Simulation summary

Ca₃PdIn₃Ge₂ (calcium palladium indium germanide) [No. 189], (101̄0) surface, 6.3 Å film
functional: optB88-vdW
density of electronic states g(E) within roughly 0.2 eV on either side of the Fermi level: 0.935 states/eV per atom